Computed values

Crystal	Space group	System	Functional	Result
Ti4CuZn	P4/mmm	-	DFT (PBEsol)	single-crystal elastic constant C33 147.1 GPa; single-crystal elastic constant C44 99.07 GPa; Poisson's ratio from the Hill-averaged bulk and shear moduli 0.342; speed of sound (longitudinal, polycrystalline) 5.705 km s⁻¹; speed of sound (shear waves, polycrystal) 2.799 km s⁻¹; ΘD (elastic) 377.3 K
CsKAsF6	P3m1	-	HSE06 hybrid DFT	cell volume per atom 19.5 Å³ per atom
InSeO3F	P21/m	-	HSEsol+SOC	computed VBM–CBM gap 4.53 eV
Bi3Sb3WO12	R3	-	MACE-MPA-0 (machine-learned potential)	Voigt–Reuss–Hill shear modulus 17.82 GPa; VRH Young's modulus 44.89 GPa; frequency of the highest optical mode at Γ in the computed cell 783.4 cm^-1; alloy formation enthalpy from the R-3 parent compounds Bi6WO12 and Sb6WO12 12.86 meV/atom; Poisson's ratio from the Hill-averaged bulk and shear moduli 0.259; speed of sound (longitudinal, polycrystalline) 2.741 km s⁻¹
MnFe2Al2In	I4/mmm	-	DFT-LDA	electronic density of states near the Fermi level (within about 0.4 eV) 1.070 states/eV per atom; degree of spin polarisation around EF -44.62 %; highest spin moment of any atom 2.397 μB
ScCuSe2	C2/m	-	PET-OMAD-S (machine-learned potential)	bulk modulus B0 60 GPa
NiBi2	C2/m	+0.8% uniaxial strain along [001]	r2SCAN meta-GGA	maximum first-shell bond length around bismuth 2.957 Å; average transverse strain -0.203 %
HfCu2	P6/mmm	-	SG4	cell volume per atom 14.6 Å³ per atom